DFT results

Y2Co2Zn (space group P4/mbm), Al substituting for Zn, 1 in 6; PET-OMat-S (machine-learned potential); energy of substitution: -0.4 eV
Ba4 Bi1 O1 P1 (space group I4mm, tetragonal), substitutional Sb on the Bi site, 1 of 5 replaced; r²SCAN+D3(BJ)-ATM; energy of substitution: -0.3 eV